We ran rev-vdW-DF2 on intermetallic Ba$_{3}$Pt$_{7}$Ga$_{2}$ in C2/m, no. 12 and found that its density of electronic states g(E) within roughly 0.4 eV on either side of the Fermi level is 0.391 states/eV per atom.

When HfRh$_{3}$Ge$_{2}$ (hafnium rhodium germanide) in P6$_{3}$/mmc, no. 194 is calculated with HISS, the density of electronic states g(E) within roughly 0.4 eV on either side of the Fermi level is 0.198 states/eV per atom.

We ran r²SCAN on a neutral Pt vacancy in BaPtSi3 in I4mm (25-atom cell) and found that its density of electronic states g(E) within roughly 0.4 eV on either side of the Fermi level is 0.309 states/eV per atom.

When W4MoSi10 in C2/m is calculated with PBEsol, the density of electronic states g(E) within roughly 0.4 eV on either side of the Fermi level is 0.124 states/eV per atom.

We ran HSE06 on a nickel substitutional on cobalt (Ni$_\text{Co}$) (next to 8 Si) in VCo$_{3}$Si$_{5}$ (vanadium cobalt silicide) in I$\bar{4}$m2, no. 119 (site fraction 1/12) and found that its density of electronic states g(E) within roughly 0.4 eV on either side of the Fermi level is 0.240 states/eV per atom.

When a tungsten substitutional on titanium (WTi) (site 2 of 3) in Ti$_{10}$Ga$_{6}$N (titanium gallium nitride) in P$\bar{3}$1m, no. 162 (site fraction 1/20) is calculated with PBEsol, the density of electronic states g(E) within roughly 0.4 eV on either side of the Fermi level is 0.883 states/eV per atom.

We ran r²SCAN+SOC on an arsenic substitutional on tellurium (AsTe) (site 1 of 3) in Sc$_{4}$STe$_{5}$ in P$\bar{1}$, no. 2 (site fraction 1/15) and found that its density of electronic states g(E) within roughly 0.4 eV on either side of the Fermi level is 0.234 states/eV per atom.

We ran r²SCAN on a bromine substitutional on boron (BrB) in hexagonal magnesium diboride (site fraction 1/48) and found that its density of electronic states g(E) within roughly 0.4 eV on either side of the Fermi level is 0.188 states/eV per atom.

We ran HSE06 on a molybdenum substitutional on zirconium (MoZr) (next to 3 C and 3 N) in Zr$_{2}$TiCN$_{2}$ in P3m1, no. 156 (Mo doping level: 12.5%) and found that its density of electronic states g(E) within roughly 0.4 eV on either side of the Fermi level is 0.235 states/eV per atom.

When intermetallic LaPdGa in P$\bar{6}$m2, no. 187 is calculated with rMS-RPBEl, the density of electronic states g(E) within roughly 0.4 eV on either side of the Fermi level is 0.761 states/eV per atom.

When a silicon substitutional on cobalt (SiCo) in L12 TaCo$_{3}$ in Pm$\bar{3}$m, no. 221 (site fraction 1/24) is calculated with LDA, the density of electronic states g(E) within roughly 0.4 eV on either side of the Fermi level is 1.008 states/eV per atom.

When a gadolinium substitutional on yttrium (GdY) in YPd$_{5}$Te (yttrium palladium telluride) in P4/mmm, no. 123 (site fraction 1/4) is calculated with PBEsol, the density of electronic states g(E) within roughly 0.4 eV on either side of the Fermi level is 0.359 states/eV per atom, the spin polarization near the Fermi level is -0.05 %, the net μ$_{spin}$ per cell is 7.06 μ_B and the maximum spin magnetic moment on a single atom is 6.969 μ_B.

We ran LDA on intermetallic Sc$_{2}$CoNiGa$_{10}$ in P4/mmm, no. 123 and found that its density of electronic states g(E) within roughly 0.4 eV on either side of the Fermi level is 0.344 states/eV per atom.

When a neutral barium vacancy (VBa) (12-fold site) in intermetallic Ba$_{2}$Sr$_{2}$Cu in P4/mmm, no. 123 (30-atom host supercell) is calculated with r²SCAN+rVV10, the density of electronic states g(E) within roughly 0.4 eV on either side of the Fermi level is 1.042 states/eV per atom.

We ran r²SCAN on a neutral vanadium vacancy (Vac$_\text{V}$) in intermetallic VMo$_{6}$ in R$\bar{3}$m, no. 166 (28-atom host supercell) and found that its density of electronic states g(E) within roughly 0.4 eV on either side of the Fermi level is 0.618 states/eV per atom.

When Zr substituting for Mo (site 1 of 2) in MoN in P63/mmc (1 in 36) is calculated with BLYP, the density of electronic states g(E) within roughly 0.4 eV on either side of the Fermi level is 0.427 states/eV per atom.